First-principles data

Ni diffusion along the coincidence-site-lattice interface between Cu(111) and β-Si3N4(0001), 9:1 surface unit cells, twist angle 0°, in-plane strain in Si3N4 of -0.3% and -0.3% | r2SCAN (remark: this method missed its lab check; an idealized interface) | segregation energy from its most stable site in bulk Cu (negative if bound) -0.31 eV
Zn atom migration along the coincidence-matched Cu(111)/TiN(111) heterointerface with N-terminated TiN, 4:3 surface unit cells, twist angle 30°, in-plane strain in TiN of -2.4% and -2.4% | r2SCAN (remark: this method missed its lab check; an idealized interface) | segregation energy from its most stable site in bulk Cu (negative if bound) 0.00 eV
H diffusion along the coincidence interface of Cu(111) with Si-terminated 3C-SiC(111), matched at 13:9 surface cells, rotated by 13.9°, SiC strained by -1.4% and -1.4% | r2SCAN (remark: this method missed its lab check; an idealized interface) | segregation energy from its most stable site in bulk Cu (negative if bound) -0.15 eV
titanium diffusion along the CSL heterointerface of Cu(111) and Ta-terminated TaN(0001) in the WC structure, 4:3 surface unit cells, twist angle 30°, in-plane strain in TaN of -0.6% and -0.6% | PBEsol (remark: the same calculation in r2SCAN missed its lab check; an idealized interface) | segregation energy from its most stable site in bulk Cu (negative if bound) -0.25 eV
Ag diffusion along the coincidence interface of Cu(111) with two sheets of graphene, commensurate 12:13 surface cells, θ = 16.1°, ε(graphene) = -1.5%, -1.5% | RPBE+D4 (remark: the same calculation in r2SCAN missed its lab check; an idealized interface; its electronic state is unsure; its dispersion energy is unsure) | segregation energy from its most stable site in bulk Cu (negative if bound) -0.64 eV
Ru diffusion within the Σ5 symmetric tilt grain boundary with (310) boundary plane and [001] tilt axis in fcc Cu | RPBE (remark: the same calculation in r2SCAN missed its lab check) | segregation energy from its most stable site in bulk Cu (negative if bound) -0.08 eV